beta-Ga2O3 [C2/m], Be on Ga's site next to Ca on Ga's site, charge -1, at a 4-fold site of Ga and a 6-fold site of Ga, C1 symmetry by r²SCAN => average distance between the defect Be atom and 4 neighboring O atoms 1.660 Å, total spin magnetic moment 1 μB